DFT results

| crystal | system | functional | remark | molecular E_ads, negative for exothermic adsorption [eV] |
|---|---|---|---|---|
| methylated amorphous SiO2 with 2.8 × 10¹⁴ Si-CH3/cm² and 1.4 × 10¹⁴ OH/cm² (SiOCH model) | bis(acetylacetonato)dicarbonylruthenium adsorbed on a full inhibitor layer of bis(dimethylamino)dimethylsilane (bound by SiMe2(NMe2)2 + H* → SiC4H12N* + C2H7N; 0.7 per nm²), 1.45 nm² cell | rev-vdW-DF2//r2SCAN+rVV10 | not checked against measurements; one patch of a glass that a learned potential made; the slab may have a lower form | -0.72 |
| bare W(110) | bis(ethylcyclopentadienyl)ruthenium adsorbed on a full inhibitor layer of acetic acid (bound by AcOH → C2H3O2* + ½ H2; 7.4 per nm²), 1.48 nm² cell | rev-vdW-DF2//r2SCAN+rVV10 | not checked against measurements | -0.51 |